Calculated properties

When an O atom (bonded to 3 Ga; 2.37 Å from the defect) at an O vacancy holding one H (charge -1; as H on metal; the missing O was bonded to 3 Ga; nearest metals Ga at 1.5 Å, Ga at 1.7 Å, Ga at 2.0 Å, Ga at 3.1 Å and Ga at 3.3 Å) in amorphous Ga2O3 is calculated with HSE06 on r²SCAN geometries (remark: such values missed their lab check; a learned potential made the glass; metals trap two of the electrons), the quadrupole coupling C_Q of ¹⁷O is 5.92 MHz.

When an O atom (bonded to 2 Ga and 1 Zn; 3.76 Å from the defect) at interstitial H (charge -1; as a hydroxyl; nearest metals Zn at 2.4 Å, Ga at 2.4 Å, Ga at 2.4 Å, Zn at 2.5 Å and Ga at 2.6 Å) in amorphous Ga-Zn-O with Ga:Zn = 2:1 is calculated with LAK on r²SCAN geometries (remark: such values missed their lab check; a learned potential made the glass; metals trap two of the electrons; includes a lasting rearrangement of the glass), the quadrupole coupling C_Q of ¹⁷O is 4.70 MHz.

We ran LAK on r²SCAN geometries on an O atom (bonded to 1 In and 2 Zn; 2.78 Å from the defect) at an O vacancy (charge +2; the missing O was bonded to 2 Ga and 2 Zn; nearest metals Ga at 2.1 Å, Zn at 2.2 Å, Zn at 2.4 Å, Ga at 2.4 Å and Zn at 3.2 Å) in amorphous phase of In-Ga-Zn-O with 2:1:3 cation stoichiometry (remark: such values missed their lab check; a learned potential made the glass) and found that its quadrupole coupling C_Q of ¹⁷O is 4.59 MHz.

When an O atom (bonded to 2 In, 1 Ga and 1 Zn at 1.93 to 2.17 Å) in amorphous In-Ga-Zn oxide (In:Ga:Zn = 3:2:1) (defect-free, quenched sample 3) is calculated with LAK on r²SCAN geometries (remark: such values missed their lab check; a learned potential made the glass), the quadrupole coupling C_Q of ¹⁷O is 2.50 MHz.